Simulation summary

## V8C7 in P4_332, No. 212
r2SCAN results
shortest V–C distance: 1.91 Å